[WC] NbTi2Sb, (110) thin film, approximately 10 Å thick, indexed in the ordered unit cell, with Bi on the outermost Sb sites: average DOS within approximately ±0.2 eV of the Fermi level = 0.934 states/eV per atom
[PET-MAD-S 1.6+D3(BJ) (machine-learned potential)] Ga2InP2Sb (010) (Imm2), t_film = 8.2 Å: specific surface energy = 0.8 J/m^2